DFT results

a free-standing (100) film of 6 cation layers cut from polar orthorhombic (Pca21) Hf0.5Zr0.5O2, polar axis c, Hf and Zr in alternate planes, 1×2 cell, bare, doped with 2 Gd for Hf and 1 O vacancy per 51 Å² cell, dopants in the outermost cation layer at the face with the lower vacuum level before doping by r²SCAN on r²SCAN+rVV10 geometries (remark: the same calculation in r2SCAN+rVV10 missed its lab check; the doped film is only metastable; the doped film is only metastable with the dopants in the middle) → energy of segregation from the middle of the film (negative if exothermic) -0.536 eV per Gd